Simulation summary

crystal	symmetry	system	method	result
K<sub>2</sub>Li<sub>3</sub>FeO<sub>4</sub>	P2<sub>1</sub>/c, No. 14	at 300 K	r2SCAN+U	lattice thermal conductivity along the a axis 2.2 W m⁻¹ K⁻¹; lattice contribution to the b-axis thermal conductivity 1.9 W m⁻¹ K⁻¹; κ<sub>ph</sub> ∥ c 1.9 W m⁻¹ K⁻¹
stannite Cu2ZnSiTe4	I-42m	at 600 K	r2SCAN+rVV10	lattice heat conductivity 4.1 W m⁻¹ K⁻¹; isotopically pure κ<sub>ph</sub> 4.1 W m⁻¹ K⁻¹; lattice thermal conductivity at a grain size of 100 nm 2.4 W m⁻¹ K⁻¹; thermal diffusivity due to phonons 2.6 mm²/s; constant-volume volumetric heat capacity ρc_v 1.56 MJ/(m³ K); heat-capacity-weighted anharmonic phonon linewidth as a percentage of frequency 3.0